{"compound": "Sr2InRhO6", "space_group": "Fm-3m", "method": "r2SCAN meta-GGA", "plasma frequency [eV]": 1.43, "rms Fermi velocity [×10⁵ m/s]": 1.66, "resistivity times mean free path [×10⁻¹⁶ Ω m²]": 44.7, "spin polarisation of current [%]": -100}
{"compound": "HgFe2Br6Cl2", "space_group": "P-3", "method": "r2SCAN+U+rVV10", "mean electron mass [m_e]": 6.60}